Computed values

Compound & Symmetry & Case & Theory & Result \\
\hline
trigonal YGa$_{3}$Al$_{2}$(11-20) surface & P-3m1, No. 164 & 4.5 Å thick layer & MACE-MPA-0 (machine-learned potential) & E$_{surf}$ 0.77 J m⁻² \\
orthorhombic SnSi$_{4}$C & Imm2, No. 44 & neutral silicon-on-carbon antisite (SiC), 30-site supercell & DFT (r2SCAN) & density of states N(E) averaged over approximately E$_{F}$ ± 0.4 eV 0.097 states/eV per atom \\
Ni2BiS & Pmma & sheet, 2 layers & DFT (LDA) & electron work function 4.32 eV \\
tetragonal MgCdTe$_{2}$ & P4/mmm, No. 123 & - & DFT (r2SCAN) & V/N 27.4 Å³ per atom \\